First-principles data

- Mg4Ni5Sb4 (space group R3m): r2SCAN+rVV10 formation energy -0.37 eV per atom
- α-Ge3N4: DFT-r2SCAN formation energy -0.16 eV per atom; vs measured: Ge3N4 (phase not stated): formation enthalpy = -63 kJ/mol
- double perovskite La2NiO6Os: DFT-r2SCAN formation energy -2.46 eV per atom
- Ga4SnS4 (space group Pa-3): DFT-r2SCAN formation energy -0.69 eV per atom
- Mo7S16Zr (space group Cm, #8): r2SCAN+D4 formation energy -1.03 eV per atom
- Ruddlesden-Popper Ba3S7Zr2 (space group I4/mmm, #139): DFT-r2SCAN formation energy -2.19 eV per atom
- Rb2SnSi3O9 (space group P63/m): DFT-HSE06 formation energy -2.54 eV per atom
- CrGa2Te4 (space group P-3m1, #164): r2SCAN+rVV10 formation energy -0.38 eV per atom
- Ni3Pt4Zn (space group I4/mmm, #139): DFT-r2SCAN formation energy -0.25 eV per atom
- AlB2-type BaGa2: DFT-r2SCAN formation energy -0.58 eV per atom
- L12 MnPd3: DFT-r2SCAN formation energy -0.36 eV per atom
- BaZrTeO6 (space group P-31c): DFT-r2SCAN formation energy -2.56 eV per atom
- Cu18MnP18Sr17 (space group P3m1, #156): DFT-r2SCAN formation energy -0.91 eV per atom
- B4Pa (space group P4/mbm, #127), treated as non-magnetic: r2SCAN+rVV10 formation energy -0.65 eV per atom
- F6FeMg2 (space group P4_2/mnm, #136): r2SCAN+U formation energy -3.41 eV per atom
- Cr3N (space group P6_322, #182): DFT-PBEsol formation energy -0.37 eV per atom
- AlGe2Bi (space group I-42d): r2SCAN+rVV10 formation energy 0.13 eV per atom
- OsGa31Sb8As24 (space group Cm): r2SCAN+rVV10 formation energy -0.31 eV per atom
- Cu2O8Sr5 (space group I4/mmm, #139): r2SCAN+rVV10 formation energy -2.33 eV per atom
- Ag2S (space group Cmcm, #63): DFT-r2SCAN formation energy -0.12 eV per atom; vs measured: Ag2S (acanthite, P21/c): formation enthalpy = -32.6 kJ/mol, or -0.113 eV/atom (298.15 K)
- ZrCuSn2 (space group P4/nmm): DFT-r2SCAN formation energy -0.33 eV per atom
- MnPrSi (space group P4/nmm, #129): DFT-r2SCAN formation energy -0.60 eV per atom
- Bi16Ni7TiO48 (space group C2/m): r2SCAN+U formation energy -1.16 eV per atom
- Cu3Au-type CdPt3: DFT-r2SCAN formation energy -0.24 eV per atom